Computed values

Compound  Case  Method  Remark  Quadrupole coupling C_Q of ²H [MHz]  Field-gradient asymmetry η
amorphous InGaZnO4 (cooled at 270 K/ps)  H atom (of a hydroxyl; nearest O at 0.963 and 2.88 Å; its O has In at 2.15 Å (which has 6 O), In at 2.23 Å (5 O)) at interstitial H (charge -1; as a hydroxyl; nearest metals In at 2.7 Å, In at 2.8 Å, Ga at 3.2 Å, In at 3.5 Å and Zn at 3.5 Å)  DFT (r2SCAN)  such values missed their lab check, which had only other elements; a learned potential made the glass; it may ionize in a larger cell; metals trap two of the electrons, and in HSE06 such forms are almost never as stable as charge +1  0.318  0.03